Simulation summary

According to r2SCAN ΔSCF, the nearest metal to an H on metal at an O vacancy holding two H (charge 0) in amorphous form of In2O3 (remark: not checked against measurements; a learned potential made the glass; some sites aren't minima in HSE06; some sites include a lasting rearrangement of the glass) has an In 3d ⟨ΔEb⟩ over 8 In sites (zero at the mean In binding energy of the film without defects) of 0.20 eV, a lowest shift in In 3d core-electron binding energy (ΔCEBE) among 8 indium sites, measured from the indium mean in the defect-free film of -0.30 eV, a XPS binding-energy shift of In 3d from the indium average in the defect-free film (highest value among 8 sites where the probed atom is In) of 0.55 eV and an In 3d binding energy shift scatter (1σ, 8 sites where the selected atom is In) of 0.27 eV.
At the HSE06 on r2SCAN+rVV10 geometries level, a Pca2_1 Hf0.5Zr0.5O2 (001) slab in vacuum (6 cation layers) (polar axis c, Hf and Zr in alternate planes, 1×2 cell, with 1 × (OH⁻ added on the positive face and H⁺ added on the negative face) per 53 Å² cell) (remark: not checked against measurements; sensitive to the arrangement of H) shows a vacuum level difference between the polar faces (positive minus negative) of 1.10 eV.